Simulation summary

PBEsol on HSE06 geometries predicts that a complex of substitutional As on the Si site and an interstitial F atom in α-quartz silica (P3$_{2}$21, trigonal) (charge -1, spin 1/2, about C1 symmetry, nucleus: O with 1 Si at 1.59 Å and 1 As at 1.85 Å, 1.85 Å from the atom with the most spin) (remark: this charge is never the stable one) has a ¹⁷O isotropic hyperfine coupling constant of -68.6 MHz, an A$_{dip}$(¹⁷O) (A∥ = A$_{iso}$ + 2A_dip) of -25.8 MHz and a Voronoi spin population of the atom of 0.156 electrons.